| Crystal | Space group | Method | Result |
|---|---|---|---|
| C₁₆H₁₆ClNO₂S | P1̄, triclinic | r2SCAN+rVV10 | ΔE_hull 225 meV per atom; cohesive energy Ec 4.88 eV per atom; ρ 1.48 g/cm³ |
| MnFe2Ru | I4/mmm | r2SCAN | plasma frequency ωp 4.44 eV; Fermi-surface rms average of vF 3.40 ×10⁵ m/s; ρ0λ product 9.39 ×10⁻¹⁶ Ω m²; lowest Drude plasma frequency 4.24 eV; maximum Drude plasma frequency 4.54 eV; ρλ along the most favorable axis 8.70 ×10⁻¹⁶ Ω m² |